formula, space group, functional, ratio of absorption cross-section to particle volume for a small sphere suspended in water at wavelengths of 400 to 700 nm [μm²/μm³], ratio of absorption cross-section to particle volume for a small sphere suspended in water at wavelengths of 700 to 1350 nm [μm²/μm³]
Ni₈GaGe₂, "C2/m, #12", DFT (r2SCAN), 22, 5.0
Th3Au4, R-3, DFT (r2SCAN), 24, 4.4